Computed values

Cd<sub>5</sub>S<sub>3</sub>Te<sub>2</sub> [R3m, no. 160] | r²SCAN | ΔH<sub>f</sub> -0.7 eV atom⁻¹
InAlNSb [P3m1, no. 156] | PET-OMAD-S (machine-learned potential) | ΔH<sub>f</sub> 0.0 eV atom⁻¹
high quartz (SiO<sub>2</sub>) | revTPSS (remark: doubtful: it includes the strain energy of another functional's geometry) | ΔH<sub>f</sub> -2.8 eV atom⁻¹; vs observed: SiO2 (low quartz (α), P3121): formation enthalpy = -910.7 kJ/mol (298 K)
FeAlGe [P4/nmm] | r2SCAN+rVV10 | ΔH<sub>f</sub> -0.1 eV atom⁻¹
LaCoBN [P4/nmm] | GGA-PBEsol | ΔH<sub>f</sub> -1.0 eV atom⁻¹
FrAgSnCl<sub>6</sub> [P312, no. 149] | r²SCAN | ΔH<sub>f</sub> -1.3 eV atom⁻¹
NbWSSe<sub>3</sub> [Pmn2<sub>1</sub>, no. 31], freestanding sheet, 1 layer | r2SCAN+D3(BJ) | ΔH<sub>f</sub> -0.8 eV atom⁻¹
Mn<sub>2</sub>Al<sub>5</sub>Ga [Cmmm, no. 65] | r²SCAN | ΔH<sub>f</sub> -0.2 eV atom⁻¹